Simulation summary

Crystal & Symmetry & Case & Method & Remark & Result \\
\hline
InSb$_3$Se$_6$ & P2$_1$/m, monoclinic & - & r2SCAN & - & theoretical band gap 0.57 eV \\
IrAl$_3$ & P6$_3$/mmc, hexagonal & cobalt substitutional on aluminum (CoAl) (11-fold site), 1.85% Co doping & PBEsol & - & density of states within about 0.4 eV of the Fermi level 0.189 states/eV per atom \\
MgInSnBi & - & (110)-cut slab, thickness: approx. 7 Å, indexing: ordered cell, substitution: Pb for outermost In & optB86b-vdW & - & work function 4.04 eV \\
CaGaI3 & C2/m & - & PBEsol & doubtful & mean electron effective mass 0.43 m_e \\
Nb$_2$CN & P$\bar{6}$m2, hexagonal & neutral carbon on the nitrogen site (CN), 32 atoms/cell & PBEsol+D3(BJ)-ATM & - & density of states within about 0.4 eV of the Fermi level 0.401 states/eV per atom \\
Sc$_3$Ru$_2$Co & C2/m, monoclinic & iron substitutional on ruthenium (FeRu), 1/8 substitution & HSE12s & - & spin polarisation near the Fermi level -24.76 %; largest spin moment on one atom 3.491 μB \\
K2PdF6 & P-3m1 & Ni substituting for Pd, 1 in 6 & HSE06 & - & theoretical widest gap near the Fermi level 3.860 eV; theoretical gap between filled and empty levels 3.860 eV \\
Ti$_5$Te$_4$ & I4/m, tetragonal & (101) surface plane, thickness t = 13.8 Å & vdW-DF3-opt1 & - & work function 3.88 eV \\
LaPt$_2$Ge & Pnma, orthorhombic & (100) surface plane, thickness t = 7.6 Å & r2SCAN+SOC & doubtful: it includes the strain energy of another functional's geometry & surface energy 1.37 J/m2 \\
Sr2ScRuO6 & C2/m & neutral Sr-site vacancy (V_Sr), 30-atom cell & HSE06 & not the ground state; doubtful & theoretical widest gap near the Fermi level 0.550 eV; theoretical gap between filled and empty levels 0.000 eV; net spin moment of the cell 3 μB; largest spin moment on one atom 1.801 μB \\
Ba$_4$N$_2$HBr & R$\bar{3}$m, rhombohedral & neutral barium monovacancy (VBa) (3-fold site), 32 atoms/cell & HSE06 & - & mean outward shift of the defect site's first shell of neighbours 0.280 Å; largest shift of a host atom 0.282 Å \\
CsK$_2$At$_3$ & P$\bar{3}$m1, trigonal & (10$\bar{1}$0) surface plane, thickness t = 4.5 Å & r2SCAN & - & theoretical band gap 3.13 eV \\
Sc$_2$SiO$_5$ & I4$_1$/amd, tetragonal & neutral silicon monovacancy (VSi), 32 atoms/cell & DD-r2SCANH & doubtful & theoretical widest gap near the Fermi level 4.441 eV \\
Ag$_2$Cu$_3$AuI$_8$ & C2, monoclinic & - & HSE06 & doubtful: it includes the strain energy of another functional's geometry & energy of mixing from AgCu2I4 and AgAu2I4 in the I-4 structure -0.255 meV/atom \\
CoPt$_2$Al$_4$ & R$\bar{3}$m, rhombohedral & - & r2SCAN & - & lattice constant a 4.169 Å; lattice constant c 20.31 Å; density 9.075 g/cm³; mean distance to the nearest neighbour 2.532 Å; shortest distance between two atoms 2.521 Å \\
Li2FeBr4 & Cmmm & - & PBEsol+DMFT & - & largest lasting moment of a d shell in the paramagnet 3.879 μB; largest instantaneous moment of a d shell 3.895 μB \\
Co$_3$CuAl$_4$ & P4/mmm, tetragonal & (110) surface plane, thickness t = 6.0 Å & MACE-MPA-0 (machine-learned potential) & - & surface energy 1.79 J/m2 \\
La$_2$AsSe & P4/mmm, tetragonal & - & PBEsol & - & volume 27.8 Å³/atom \\
hexagonal YGaO3 & P63cm & Se substituting for Ga, 1 in 6 & PBEsol & - & net spin moment of the cell 1 μB \\
Hf$_2$NbAl & P4/mmm, tetragonal & neutral hafnium monovacancy (VHf), 32-atom cell, μ$_i$ = μ$_i$(pure element) & PBEsol & - & formation energy 2.70 eV \\
Ca$_2$CdI$_6$ & P$\bar{3}$1m, trigonal & ultrathin sheet, layer number N = 1 & r2SCAN+rVV10 & - & cleavage energy 0.17 J/m2 \\
SrCuMnSe3 & P21/m & - & BEEF-vdW & - & theoretical band gap 0.00 eV \\
TiSn4Se10 & P-3m1 & neutral H interstitial, 45-atom cell, from the pure elements & r2SCAN+D3(BJ) & - & formation energy 0.84 eV \\
ordered Ba$_{0.5}$Ca$_{0.5}$Te$_2$ & P4/nbm, tetragonal & strontium substitutional on calcium (SrCa), 1/8 substitution & r2SCAN+rVV10 & - & substitution energy -0.30 eV \\